Computed values

DFT (r2SCAN) gives a Ge vacancy near the interface of HfO2/SiO2 on Si0.75Ge0.25(001) strained to Si (7.3 Å into the Si0.75Ge0.25 from interface 4, the lower (001) face of Si0.75Ge0.25 against SiO2, at a site bonded to 1 Ge + 3 Si) (remark: one site in one model; the defect moves or rebonds away from this site; not converged with the cell's size; the same calculation in HSE06 missed its lab check) an energy of the 0/-1 transition level relative to the valence-band edge of Si₀.₇₅Ge₀.₂₅ of 0.12 eV and an energy of the -1/-2 transition level relative to the valence-band edge of Si₀.₇₅Ge₀.₂₅ of 0.37 eV.